Calculations on Cd$_5$SSe$_3$Te (R3m, #160) with DFT-r2SCAN yield a volume of 29.3 Å³ per atom.